Within LAK on r2SCAN geometries, an O atom (bonded to 1 Ga and 2 Zn; 3.19 Å from the defect) at an O vacancy holding one H (charge +1; as H on metal; the missing O was bonded to 1 Ga and 2 Zn; nearest metals Zn at 2.1 Å, Ga at 2.2 Å, Zn at 2.5 Å, Zn at 3.3 Å and Ga at 3.8 Å) in a-InGaZnO₄ (low density, 5.53 g/cc) (remark: such values missed their lab check; a learned potential made the glass; includes a lasting rearrangement of the glass) is found to have an electric quadrupole coupling constant C_Q of the O-17 nucleus of 4.95 MHz.